Calculated properties

* LiSr2Mg2AlN4 (space group P2_1/m): r²SCAN electronic part of the relative permittivity at the r²SCAN level 5.14
* GaAlSb2 (space group I-42d): r²SCAN electronic part of the relative permittivity at the r²SCAN level 12.34
* Na3BN2 (space group P21/c): r²SCAN electronic part of the relative permittivity at the r²SCAN level 3.07
* perovskite barium zirconium sulfide (space group Pnma): r²SCAN electronic part of the relative permittivity at the r²SCAN level 8.29
* Ba4Ga2HfTeO12 (space group C2/m): r²SCAN electronic part of the relative permittivity at the r²SCAN level 4.30
* Hg3Zn3Se4S2 (space group I-42d): r²SCAN electronic part of the relative permittivity at the r²SCAN level 8.25
* Sr2CaB2N4 (space group R-3m): r²SCAN electronic part of the relative permittivity at the r²SCAN level 3.95
* AgCu2TaSe4 (space group P-42m): r²SCAN electronic part of the relative permittivity at the r²SCAN level 6.68
* brannerite-type zinc metavanadate: r²SCAN electronic part of the relative permittivity at the r²SCAN level 5.31
* Ga2O3 (gallium oxide) (space group P-3m1): r²SCAN electronic part of the relative permittivity at the r²SCAN level 3.85; vs observed: Ga2O3 (β, C2/m): electronic permittivity = 3.57
* (CO2)(TeF6) (space group R-3): r²SCAN electronic part of the relative permittivity at the r²SCAN level 1.95
* KGaAs2O7 (space group P-1): r²SCAN electronic part of the relative permittivity at the r²SCAN level 2.92
* ferroelectric orthorhombic zirconia: r²SCAN electronic part of the relative permittivity at the r²SCAN level 5.04; vs observed: ZrO2 (phase not stated): electronic permittivity = 4.8 (from refractive index squared)
* Rb5AuSe2 (space group I4/mcm): r²SCAN electronic part of the relative permittivity at the r²SCAN level 5.51
* Ga13BiAs12 (space group R3): r²SCAN electronic part of the relative permittivity at the r²SCAN level 12.64
* Sc4Sn3O12 (space group P-1): r²SCAN electronic part of the relative permittivity at the r²SCAN level 4.33
* Si2AsH4 (space group R-3): r²SCAN electronic part of the relative permittivity at the r²SCAN level 3.64
* SrO3 (space group Aea2): r²SCAN electronic part of the relative permittivity at the r²SCAN level 2.86
* glaserite-type thallium molybdate (space group P-3m1): r²SCAN electronic part of the relative permittivity at the r²SCAN level 4.20
* KNb3O8 (space group P21/m): r²SCAN electronic part of the relative permittivity at the r²SCAN level 3.84
* CaAl4O7 (calcium dialuminate) (space group Cmcm): r²SCAN electronic part of the relative permittivity at the r²SCAN level 3.19
* ZnBeTe2 (space group Pmc2_1): r²SCAN electronic part of the relative permittivity at the r²SCAN level 7.27
* Na5CuP2 (space group P63/mmc): r²SCAN electronic part of the relative permittivity at the r²SCAN level 5.95
* NiAs-type magnesium selenide: r²SCAN electronic part of the relative permittivity at the r²SCAN level 5.82; vs observed: MgSe (rock-salt, Fm-3m): electronic permittivity = 5.95